compound & system & method & remark & Zn-O bond length (min) [Å] & longest Zn–O bond [Å] & d(Zn–N_ads) [Å] \\
\hline
wurtzite (B4) ZnO with a bare (10$\bar{1}$0) surface & surface Zn atom (bonded to 3 O, and to N of the adsorbate; 0.1 Å below the adsorbate-free surface's top heavy atom; one of 2 alike) beside the adsorbed product of the step Hf(NEtMe)4 → Hf(NEtMe)3* + NEtMe*, surface concentration Γ = 0.75 nm⁻² & r²SCAN+rVV10 & the product may have lower forms & 1.94 & 2.03 & 2.05 \\